Simulation summary

- In4GaAl3Sb8 (R3m), Si substituting for In (site 1 of 2), 1 in 8: GGA-PBEsol (remark: doubtful) ΔE_sub 1.04 eV